Calculated properties

crystal, space group, system, theory, remark, result
BaTeS₂, "Imm2, #44", mobile electrons, r²SCAN + spin-orbit coupling, "The undoped crystal's own electrons and holes change the coefficient by 10 μV/K or more up to 10¹⁸ per cm³ at 900 K, and the second set's often at heavier doping and lower temperature too. Those values hang on the gap, and on giving electrons and holes the same relaxation time. r2SCAN usually makes a gap too narrow. HSE06 gives these bands a gap of 1.64 eV", thermoelectric power (TEP) at 600 K with doping of 1e+18 per cubic centimetre -664 μV/K; thermoelectric power (TEP) at 600 K with doping of 1e+19 per cubic centimetre -466 μV/K; thermoelectric power (TEP) at 600 K with doping of 1e+20 per cubic centimetre -275 μV/K; thermoelectric power (TEP) at 600 K with doping of 1e+21 per cubic centimetre -120 μV/K
CoSnTeO₆, "P-31c, #163", -, r²SCAN+U and HSE06, -, static dielectric constant κ 10.4
rhombohedral cadmium metatitanate, -, -, r²SCAN, -, Froehlich coupling parameter of the electron polaron 3.10; stabilisation energy of the electron polaron 247 meV; electron effective mass including polaronic renormalisation 5.1 m_0; average longitudinal optical (LO) phonon energy 75 meV
Sc₄Co₇Ge₆, "Im-3m, #229", -, r²SCAN, -, total magnetic moment per atom 0.00 μ_B/atom
Na₂Mg₂FeH₈, "Pbam, #55", mobile electrons, HSE06 + spin-orbit coupling, -, thermoelectric power (TEP) at 600 K with doping of 1e+18 per cubic centimetre -660 μV/K; thermoelectric power (TEP) at 600 K with doping of 1e+19 per cubic centimetre -462 μV/K; thermoelectric power (TEP) at 600 K with doping of 1e+20 per cubic centimetre -274 μV/K; thermoelectric power (TEP) at 600 K with doping of 1e+21 per cubic centimetre -114 μV/K
HgZnS₂, "Pmn2₁, #31", -, r²SCAN, -, energy above the ground-state hull 31 meV per atom; cohesive energy 2.54 eV/atom; volumetric mass density 6.09 g cm⁻³; spin-orbit-corrected formation energy per atom -0.588 eV/atom
CeAgGe, "P6₃mc, #186", -, r²SCAN, -, per cent change in a-axis length for a unit-cell volume change of 1 per cent 0.19; percent change in lattice parameter c per 1% change in volume 0.62
LaPd₂Al₃, "P6/mmm, #191", -, r²SCAN, -, La root mean square displacement (1D RMSD) at 0 K 0.035 Å; Pd root mean square displacement (1D RMSD) at 0 K 0.040 Å; Al root mean square displacement (1D RMSD) at 0 K 0.054 Å
BaSb, "P-62m, #189", -, HSE06 + spin-orbit coupling, -, σaa/τ at zero doping and T = 300 K 3.3e-05 ×10¹⁸ per Ω m s; σaa/τ at zero doping and T = 600 K 0.011 ×10¹⁸ per Ω m s; σaa/τ at zero doping and T = 900 K 0.092 ×10¹⁸ per Ω m s; intrinsic c-axis conductivity per unit relaxation time (σc/τ) at T = 300 K 0.00026 ×10¹⁸ per Ω m s; intrinsic c-axis conductivity per unit relaxation time (σc/τ) at T = 600 K 0.10 ×10¹⁸ per Ω m s; intrinsic c-axis conductivity per unit relaxation time (σc/τ) at T = 900 K 1.0 ×10¹⁸ per Ω m s
Cs₃Al₂F₉, "P6₃/mmc, #194", -, r²SCAN, -, highest polar LO phonon frequency 720 cm^-1
Ba2Pd(AsO4)2, C2/m, -, r²SCAN, -, cV(298 K) 0.376 J/(g K)
Zr3O3N2, Cm, at 600 K, r²SCAN, -, lattice thermal conductivity 5.4 W/m·K; isotopically pure κph 5.4 W/m·K; lattice contribution to the thermal conductivity with 100 nm grains 3.9 W/m·K; thermal diffusivity α (lattice only) 2.0 mm²/s; ρc_v 2.66 MJ/(m³ K); anharmonic phonon line width in % of frequency (heat-capacity-weighted average) 4.4
zinc chromate(VI), "C2/m, #12", -, r²SCAN, has imaginary modes, wavenumber of the most imaginary phonon mode -29 cm^-1; maximum phonon wavenumber 1068 cm^-1; maximum ωLO(Γ) 1068 cm^-1
Sr₂FeSbO₆, "I4/m, #87", -, HSE, -, high-frequency dielectric constant 4.26; index of refraction (n) 2.06; linear birefringence 0.021; reflectivity below the band gap 0.121; high-frequency polarizability α∞ 15.5 Å³ per formula unit
Y₂HfN₃, "P-3m1, #164", -, r²SCAN, -, ρ(300 K) 16.0 micro-ohm cm
Ba3SrTa2O9, P-3m1, electrons, r²SCAN + spin-orbit coupling, -, (S²σ/τ)_max at T = 300 K 21 ×10¹⁰ W/(m K² s); (S²σ/τ)_max at T = 600 K 49 ×10¹⁰ W/(m K² s); (S²σ/τ)_max at T = 900 K 68 ×10¹⁰ W/(m K² s)
MgCdZn₂O₄, "I-42m, #121", -, r²SCAN, -, mean vibrational wavenumber of the Mg sublattice 360 cm^-1; mean vibrational wavenumber of the Cd sublattice 125 cm^-1; mean vibrational wavenumber of the Zn sublattice 179 cm^-1; mean vibrational wavenumber of the O sublattice 436 cm^-1
orthorhombic distrontium silicate, -, holes in the valence band, r²SCAN + spin-orbit coupling, -, thermoelectric power (TEP) at 900 K with doping of 1e+18 per cubic centimetre 823 μV/K; thermoelectric power (TEP) at 900 K with doping of 1e+19 per cubic centimetre 625 μV/K; thermoelectric power (TEP) at 900 K with doping of 1e+20 per cubic centimetre 427 μV/K; thermoelectric power (TEP) at 900 K with doping of 1e+21 per cubic centimetre 233 μV/K
Ca₂AlTiSi₂O₉F, "P1, #1", -, r²SCAN, -, Ca root mean square displacement (1D RMSD) at 0 K 0.052 Å; Al root mean square displacement (1D RMSD) at 0 K 0.043 Å; Ti root mean square displacement (1D RMSD) at 0 K 0.037 Å; Si root mean square displacement (1D RMSD) at 0 K 0.039 Å; O root mean square displacement (1D RMSD) at 0 K 0.054 Å; F root mean square displacement (1D RMSD) at 0 K 0.055 Å
GdZnPO, "R-3m, #166", at 600 K, r²SCAN, -, third- to second-order force ratio F3/F2 in percent at classical thermal displacements 24; 100 × τ_4ph⁻¹/τ_total⁻¹ for heat-carrying modes 12; tunnelling contribution as a percentage of thermal conductivity 6
BaMn(AsO4)2, C2/m, at 600 K, r²SCAN+U, -, "κph ∥ a 1.3 W/m·K; κL,b 2.1 W/m·K; lattice thermal conductivity κl in the c direction 0.94 W/m·K"
PrRu₂Ge₂, "I4/mmm, #139", -, r²SCAN, -, plasma energy ħω_p along a 3.6 eV; Drude plasma energy ħω_p in the c direction 5.7 eV
MgRu₂O₆, "P-31m, #162", at 300 K, r²SCAN, -, cutoff frequency for 50% of the phonon heat transport 84 cm^-1; cutoff frequency for 90% of the phonon heat transport 231 cm^-1
3R-CaSi2, R-3m, -, r²SCAN + spin-orbit coupling, "The undoped crystal's own electrons and holes change the coefficient by 10 μV/K or more up to 10²⁰ per cm³ at 300 K, up to 10²¹ at 600 K and up to 10²¹ at 900 K, and the second set's often at heavier doping and lower temperature too. Those values, of which some even have their sign reversed, hang on the overlap, and on giving electrons and holes the same relaxation time. r2SCAN can close a real gap", thermoelectric power of the undoped crystal at 300 K -35 μV/K; thermoelectric power of the undoped crystal at 600 K -53 μV/K; thermoelectric power of the undoped crystal at 900 K -61 μV/K